DFT results

## LaInPo2 (space group Amm2), neutral In-on-La antisite, 24-atom cell
HSE06 results
calculated largest gap near EF: 0.257 eV
calculated energy gap between occupied and unoccupied states: 0.000 eV

## Al₅Cu₂Ni₂Ru, (110)-oriented slab, ~8 Å thick, indexed on the ordered crystal's axes, outermost Al replaced by In
HSE12s results
calculated energy gap: 0.00 eV

## monoclinic GeO₆Pd₂ (space group C2/m), 2D form, 3L
r2SCAN+D3(BJ) results
me*: 1.03 m_e

## rhombohedral C₂N₂TaZr₃ (space group R3̄m), neutral carbon vacancy, 32-atom cell, μi = μi(pure element)
r2SCAN+SOC results
formation enthalpy: 1.41 eV

## rhombohedral C₃NTi₃Zr (space group R3m), neutral titanium vacancy (site 3 of 3), 32 atoms per supercell
r2SCAN results
average outward movement of the atoms coordinating the defect site: 0.094 Å
maximum host-atom displacement: 0.113 Å

## (010)-oriented monoclinic LaO₄Sr surface (space group Cm), 6.1 Å thick
r2SCAN+D3(BJ)-ATM results
electronic density of states near the Fermi level (within about 0.2 eV): 1.230 states/eV per atom

## (100)-oriented tetragonal As₃BGa₂ surface (space group I4̄m2), 3.8 Å thick
r2SCAN results
calculated energy gap: 1.36 eV

## dhcp FeH (space group P63/mmc), (11-20) surface, 5.2 Å film
r2SCAN results
work function φ: 3.77 eV

## FeGa3 (space group P42/mnm), Li substituting for Ga (3-fold site), 1 in 24
r2SCAN results
remark: doubtful
total spin moment per cell: 2 Bohr magnetons
largest on-site spin moment: 1.585 Bohr magnetons

## triclinic S₅Se₃Sn₃Ti (space group P1)
LDA results
electronic density of states near the Fermi level (within about 0.4 eV): 0.290 states/eV per atom

## Zr3NbPd2, (110) film, about 10 Å thick ({110} on the underlying cubic axes), with Cu for the outermost Pd
PBEsol results
electronic density of states near the Fermi level (within about 0.2 eV): 1.384 states/eV per atom

## monoclinic BiLaSe₄Tl₂ (space group P2/m), arsenic atom occupying a bismuth lattice site, 1 out of 4
PBEsol results
a-axis lattice constant: 7.388 Å
b-axis length: 4.270 Å
length of lattice vector c: 7.900 Å
average of the 6 shortest interatomic distances from the doping site: 2.809 Å
atomic volume change ΔΩ/Ω0: -1.075 %

## monoclinic Au₄Sc (space group C2/m), neutral gold vacancy, 30 atoms per supercell
LDA results
remark: doubtful: the average over energy may be far from the value at the Fermi level itself, and can even change the other way
electronic density of states near the Fermi level (within about 0.4 eV): 0.328 states/eV per atom

## Mg2Ni3As (space group R-3m), Zn substituting for Ni, 1 in 12
PBEsol results
electronic density of states near the Fermi level (within about 0.4 eV): 0.497 states/eV per atom

## tetragonal As₂Ga₂In₃Sb₃ (space group I4̄m2)
PBEsol results
shear modulus (VRH average): 24.53 GPa
VRH Young's modulus: 63.32 GPa
elastic tensor component C11: 85.11 GPa
elastic tensor component C12: 27.10 GPa
elastic tensor component C13: 38.96 GPa
elastic tensor component C33: 72.95 GPa

## Ti4Co3 (space group P63/m), (0001) surface, 10.5 Å film
MS-B86bl results
calculated energy gap: 0.00 eV

## Ti2Pt3Zn (space group C2/m)
MACE-MPA-0 (machine-learned potential) results
formation energy from the elements: -0.84 eV per atom

## (100)-oriented tetragonal Ga₃IrLa surface (space group I4mm), 8.6 Å thick
r2SCAN results
mean nearest-neighbour distance: 2.603 Å
slab thickness between the outermost nuclei: 6.884 Å
shortest nearest-neighbor distance: 2.464 Å

## tetragonal Al₄MnPt₃Y₂ (space group P4̄m2), neutral platinum vacancy (5-fold site), 30-atom cell, μi = μi(pure element)
r2SCAN results
formation enthalpy: 3.34 eV

## VPd6Cu5 (space group Cmmm)
optPBE-vdW results
electronic density of states near the Fermi level (within about 0.4 eV): 0.652 states/eV per atom

## monoclinic AgBiSe₃Sr (space group P2₁/m)
PET-MAD-S 1.6 (machine-learned potential) results
lowest zone-center optical phonon frequency (negative if imaginary): 33.98 1/cm

## B2Si2Ge2AsP (space group P-4)
HSE06 results
calculated energy gap: 0.69 eV

## (010)-oriented orthorhombic Mg₅Pd₂Sr surface (space group Immm), 4.1 Å thick
r2SCAN results
remark: doubtful
electronic density of states near the Fermi level (within about 0.2 eV): 0.494 states/eV per atom

## (101̄0)-oriented hexagonal GeHf₆Sn₂ surface (space group P6̄2m), 13.1 Å thick
HSE06 results
electronic density of states near the Fermi level (within about 0.2 eV): 0.465 states/eV per atom

## tetragonal BaBi₈Ca₃Mg₄ (space group I4mm)
SevenNet-0 (machine-learned potential) results
incompressibility: 22 GPa

## monoclinic S₅Sc₆Se (space group C2/m)
r2SCAN+SOC results
remark: doubtful: it includes the strain energy of another functional's geometry
formation energy from the elements: -2.09 eV per atom

## trigonal C₂Hf₃Sn₂Zr (space group P3m1)
HSE06 results
electronic density of states near the Fermi level (within about 0.4 eV): 0.308 states/eV per atom

## monoclinic GeS₄Si₃ (space group C2)
SevenNet-l3i5 (machine-learned potential) results
remark: doubtful: it includes the strain energy of another functional's geometry
mixing enthalpy with respect to Imma SiS and Imma GeS: 1.595 meV/atom

## tetragonal Cu₂F₂SSeSr₂ (space group P4mm), neutral sulfur antisite on the copper site, 32 atoms per supercell
HSE06 results
calculated largest gap near EF: 1.933 eV
calculated energy gap between occupied and unoccupied states: 0.268 eV
total spin moment per cell: 1 Bohr magnetons
largest on-site spin moment: 0.219 Bohr magnetons

## tetragonal BeCu₂Se₄Sn (space group I4̄), gallium atom occupying a tin lattice site, 1 out of 4
r2SCAN results
calculated largest gap near EF: 0.581 eV
calculated energy gap between occupied and unoccupied states: 0.000 eV

## orthorhombic Ga₄LuNi₂Sc (space group Amm2)
r2SCAN results
mean bond length at the Lu site for 13-fold coordination: 2.993 Å

## (001)-oriented orthorhombic NiRu₂ surface (space group Cmcm), 6.3 Å thick
PBEsol results
γ_surf: 2.70 J m⁻²